First-principles data

Task: estimate the DD-PBE0 on HSE06 geometries result for Pd at the Zr position in monoclinic ZrO2 (charge +2, spin 1, about C1 symmetry, nucleus: Pd with 6 O at 1.94 to 2.10 Å, part of the defect, 1.99 Å from the atom with the most spin) (remark: transition-metal guests' couplings missed their lab check; a lower, rearranged state exists; the orbital term is left out, and may be large).
Answer: anisotropic hyperfine parameter b for ¹⁰⁵Pd (A∥ = a + 2b) 2.46 MHz

Task: estimate the r2SCAN on HSE06 geometries result for Pd at the Si position in β-Si3N4 (charge 0, spin 1, about C1 symmetry, nucleus: Pd with 4 N at 1.88 to 2.05 Å, part of the defect and with the most spin) (remark: transition-metal guests' couplings missed their lab check; the ground state is unsure; the orbital term is left out, and may be large).
Answer: anisotropic hyperfine parameter b for ¹⁰⁵Pd (A∥ = a + 2b) 13.2 MHz